DFT (r2SCAN) predicts that FeRhIrAl (space group F-43m) has an average Bader volume of Fe of 9.5 Å^3, an average Bader volume of Rh of 17.7 Å^3, an average Bader volume of Ir of 21.7 Å^3 and an average Bader volume of Al of 4.8 Å^3. DFT (r2SCAN) predicts that CaRuF5 (space group C2/c) has an average Bader volume of Ca of 11.7 Å^3, an average Bader volume of Ru of 12.8 Å^3 and an average Bader volume of F of 15.8 Å^3.